| formula | symmetry | case | functional | remark | result |
|---|---|---|---|---|---|
| TaB2 | P6/mmm, No. 191 | migration of the carbon interstitial, highest TS for 2D diffusion in the (001) plane, C coordination: 2 B | r2SCAN | the real crystal is probably full of vacancies, unlike this ideal one | energy ħω of the lower of the two C modes transverse to the diffusion path (frozen lattice) 73 meV; energy ħω of the higher of the two C modes transverse to the diffusion path (frozen lattice) 130 meV |
| Pd2Si | P-62m, No. 189 | migration of the carbon interstitial, rate-limiting saddle point for migration along [001], 1 Si + 4 Pd around C, Si host atoms displaced from ideal positions | r2SCAN | - | C vibrational energy ħω (lowest of three modes, frozen host lattice) 47 meV; C LVM energy (middle of 3 modes, fixed host) 64 meV; highest of the three localised-mode energies of carbon (frozen host) 101 meV |
| HfN | Fm-3m, No. 225 | C_i center, lowest-energy site, C kicks out N and occupies its site, C coordinated by 6 Hf and 1 N, host N displaced off-lattice | r2SCAN | - | C vibrational energy ħω (lowest of three modes, frozen host lattice) 80 meV; C LVM energy (middle of 3 modes, fixed host) 80 meV; highest of the three localised-mode energies of carbon (frozen host) 85 meV |